DFT-LDA gives a neutral interstitial carbon atom (Cᵢ) in Cu₁₃Ni₂ (P1̄) (30-atom cell) a density of states N(E) averaged over approximately E_F ± 0.4 eV of 0.411 states/eV per atom.

hybrid DFT (HSE06) gives a film, in (001) orientation, of Sc₂YTe₄ (about 13 Å thick (on the ordered crystal's own axes), with Se for the outermost Te) a work function φ of 4.51 eV.

DFT (r2SCAN) gives the (110) surface of Co5InAl4 (P4/mmm) (6.0 Å film) a work function φ of 4.75 eV.

DFT (PBEsol) gives a chlorine-for-oxygen substitution (Cl_{O}) (next to 1 Hf and 2 Nb) in VNb₂HfO₈ (Cmmm) (1 in 16) a density of states N(E) averaged over approximately E_F ± 0.4 eV of 0.331 states/eV per atom, a spin polarization near E_F of 81.88 %, a total spin magnetic moment of the cell of 5 μ_B and a highest spin moment of any atom of 1.666 μ_B.

DFT (PBEsol) gives an iron-for-manganese substitution (Fe_{Mn}) in MnCsCl₃ (Pm3̄m) (1 in 8) (remark: doubtful: the run may have ended in a false, metastable or unconverged electronic or spin state) a substitutional energy of 1.36 eV.

hybrid DFT (HSE06) gives a film, in (101̄0) orientation, of Bi₂Ti₆P (about 12 Å thick (on the ordered crystal's own axes), with Ta for the outermost Ti) a theoretical electronic band gap of 0.00 eV.

PET-MAD-S 1.6 (machine-learned potential) gives CdZn₅Hg₆Se₄Te₈ (Fmm2) a bulk modulus B_0 of 46 GPa.

DFT (r2SCAN) gives a neutral nickel vacancy (V_{Ni}) (next to 4 Ni and 8 Pt) in Ni₅Pt₅Fe₂ (C2/m) (36-atom cell) an average displacement of first-nearest-neighbor atoms away from the defect site of -0.008 Å and a maximum change in position of a host atom of 0.032 Å.

HISS gives a free-standing 2D crystal of Sn₃S₅Se (P31m) (1 layer) (remark: doubtful) an IP of 7.50 eV.

DFT (r2SCAN) gives a neutral indium vacancy (V_{In}) in InPdGd (P31m) (27-atom cell, from the pure elements) a formation enthalpy of 2.21 eV.

hybrid DFT (HSE06) gives a (001)-oriented Au₆RuHf₂ surface (C2/m) (12.4 Å film) (remark: doubtful: it includes the strain energy of another functional's geometry) a surface energy per unit area of 1.46 J m-2.

DFT (r2SCAN) predicts that a sodium-for-rubidium substitution (Na_{Rb}) in PdKRbBr₄ (Pmmm) (1 in 8) has a substitutional energy of 0.79 eV.

DFT (r2SCAN) gives CuPSe (Pnma) a theoretical electronic band gap of 0.00 eV.

vdW-DF-cx gives the (11-20) surface of NbRuGe (P-6m2) (10.6 Å film) a density of states N(E) averaged over approximately E_F ± 0.2 eV of 0.818 states/eV per atom.

DFT (r2SCAN) predicts that Ta substituting for V (site 2 of 3) in Ba5V5O14 (P-3m1) (1 in 5) has a substitutional energy of 0.08 eV.

r2SCAN+rVV10 gives a neutral silver vacancy (V_{Ag}) in AgMnSc₂C (P4/mmm) (30-atom cell, from the pure elements) (remark: not the ground state) a formation enthalpy of 2.02 eV.